Calculated properties

According to DFT-LDA, the (112̄0) surface plane of Hf₅NiSn₃ [P6₃/mcm] (without spin polarization) has a surface energy of 1.81 J/m².
At the r2SCAN meta-GGA level, Ag₈F₂₈Ga₄Mg₃W [Pm] shows a shear modulus of 25 GPa and a Young's modulus of 65 GPa.